First-principles data

Q: What does RPBE//r2SCAN+rVV10 give for the reaction O-AlMeCl* + H → O-AlCl* + CH4 (ligand's removal by a hydrogen atom; following O-H* + AlMe2Cl → O-AlMeCl* + CH4; the grafted Al is bonded to one O and one OH of the surface) on α-cristobalite SiO₂(101) surface with 4.9 single silanol groups/nm² (1.63 nm² cell) (remark: not checked against measurements)?
A: The activation barrier (from the adsorbed state) is 0.80 eV, the transition-state energy (relative to the separated reactants) is 0.87 eV, the reverse barrier (from the adsorbed products) is 1.94 eV and the overall barrier (largest rise from any state to a later one, desorption included) is 0.87 eV.